{"compound": "Li₃PaS₄", "space_group": "P2/c", "system": "Hf-on-Pa substitution (Hf_Pa)", "method": "the study of a defect (r2SCAN, along one configuration coordinate)", "width of the defect's emission band at half its height, at 300 K [eV]": 0.52, "defect's Huang-Rhys factor": 30.6}
{"compound": "wolframite-type ScTaO4", "space_group": "P2/c", "system": "Hf on Ta's site", "method": "the study of a defect (r2SCAN, along one configuration coordinate)", "width of the defect's emission band at half its height, at 300 K [eV]": 0.67, "defect's Huang-Rhys factor": 21.6}
{"compound": "Zn2SiO4", "space_group": "R-3", "system": "In on Si's site", "method": "the study of a defect (r2SCAN, along one configuration coordinate)", "width of the defect's emission band at half its height, at 300 K [eV]": 0.60, "defect's Huang-Rhys factor": 18.1}
{"compound": "Cu2ZnGeTeS3", "space_group": "Cm", "system": "Rh on Cu's site", "method": "the study of a defect (r2SCAN, along one configuration coordinate)", "width of the defect's emission band at half its height, at 300 K [eV]": 0.20, "defect's Huang-Rhys factor": 4.4}
{"compound": "InAl3P4", "space_group": "P-43m", "system": "Cu on In's site", "method": "the study of a defect (r2SCAN, along one configuration coordinate)", "width of the defect's emission band at half its height, at 300 K [eV]": 0.24, "defect's Huang-Rhys factor": 5.0}
{"compound": "GaAl7N8", "space_group": "Cm", "system": "Pd on Al's site", "method": "the study of a defect (r2SCAN, along one configuration coordinate)", "width of the defect's emission band at half its height, at 300 K [eV]": 0.48, "defect's Huang-Rhys factor": 7.0}
{"compound": "BN", "space_group": "F-43m", "system": "Cu on B's site", "method": "the study of a defect (r2SCAN, along one configuration coordinate)", "width of the defect's emission band at half its height, at 300 K [eV]": 0.53, "defect's Huang-Rhys factor": 3.6}
{"compound": "Ga₂Te₃", "space_group": "Cc", "system": "Ni-on-Ga substitution (Ni_Ga)", "method": "the study of a defect (r2SCAN+rVV10, along one configuration coordinate)", "width of the defect's emission band at half its height, at 300 K [eV]": 0.21, "defect's Huang-Rhys factor": 10.1}